## tetragonal TaNbRe (space group #107)
GGA-PBEsol results
bulk modulus B0: 258 GPa

## rhombohedral Ca3MgZn6N6F2 (space group #160)
r²SCAN results
bulk modulus B0: 114 GPa

## monoclinic Ti4Be5Si3 (space group #10)
r²SCAN results
bulk modulus B0: 155 GPa

## orthorhombic Ba5Ca2Rh3 (space group #36)
r²SCAN results
bulk modulus B0: 24 GPa

## tetragonal NiCuSi4 (space group #123)
r²SCAN results
bulk modulus B0: 136 GPa

## orthorhombic Pt2SiS2 (space group #60)
r²SCAN results
bulk modulus B0: 134 GPa

## hexagonal K2Cu3Se3 (space group #193)
r2SCAN+rVV10 results
bulk modulus B0: 37 GPa

## diindium pentatelluride(I)
r2SCAN+rVV10 results
bulk modulus B0: 19 GPa

## hexagonal Y2BiGaO5 (space group #187)
r²SCAN results
bulk modulus B0: 140 GPa

## hexagonal CsTa6S8 (space group #174)
GGA-PBEsol results
bulk modulus B0: 121 GPa

## Ac2CuSbTe2Se3 (space group Pnma)
r²SCAN results
bulk modulus B0: 47 GPa

## rhombohedral Ba2Hf7O16 (space group #148)
r²SCAN results
bulk modulus B0: 197 GPa

## orthorhombic HgP2 (space group #33)
r2SCAN+rVV10 results
bulk modulus B0: 67 GPa

## orthorhombic LiCa2AlSi2 (space group #72)
GGA-PBEsol results
bulk modulus B0: 53 GPa

## trigonal Sc2ZrN3 (space group #164)
r²SCAN results
bulk modulus B0: 229 GPa

## orthorhombic Zn2TaN3 (space group #44)
r²SCAN results
bulk modulus B0: 161 GPa

## monoclinic Sr3La2Al2O7(O2)2 (space group #15)
r²SCAN results
bulk modulus B0: 134 GPa

## tetragonal CrVO2ClF (space group #87)
r2SCAN+U results
bulk modulus B0: 58 GPa

## monoclinic Cs4Hg3ZnIn2Al2Te12 (space group #15)
r²SCAN results
bulk modulus B0: 21 GPa

## hexagonal TlEu6Ag3Te14 (space group #193)
r2SCAN+rVV10 results
bulk modulus B0: 43 GPa

## orthorhombic LaAsO (space group #63)
DFT-LDA results
bulk modulus B0: 81 GPa

## monoclinic Tl2La4Ag4Te9 (space group #12)
r²SCAN results
bulk modulus B0: 33 GPa

## rhombohedral FeGaRh2O6 (space group #146)
r2SCAN+U results
bulk modulus B0: 230 GPa

## brannerite-type magnesium metavanadate
r²SCAN results
bulk modulus B0: 59 GPa